tetragonal FrCdAs (P4/nmm) by r2SCAN+rVV10 -> cell volume per atom 32.1 A^3/atom
orthorhombic CaNiMnO₄ (Pmc2₁) by r2SCAN+U, quasi-harmonic to first order -> mean linear thermal expansivity α (r2SCAN+U, T = 300 K) 9.2 ×10⁻⁶ K⁻¹, average linear CTE (300–1000 K, r2SCAN+U) 10.9 ×10⁻⁶ K⁻¹, average Grüneisen parameter at 300 K (r2SCAN+U) 1.52, product of volumetric thermal expansion coefficient and isothermal bulk modulus at 300 K (r2SCAN+U) 4.72 MPa/K
AcTe2 (P21/c), (11-2) surface by r2SCAN+rVV10 -> surface energy per unit area 0.59 J m⁻²
orthorhombic Mg₂MnNi₂Cu(010) slab (Cmcm) by r2SCAN -> work function 3.87 eV